Computed values

Within SevenNet-l3i5 (machine-learned potential), Pt2GeSi (Pmn21) (+2% biaxial strain in the (010) plane) is found to have an energy relative to the unstrained cell of 4.638 meV/atom and a mean in-plane stress, positive in tension of 2.413 GPa.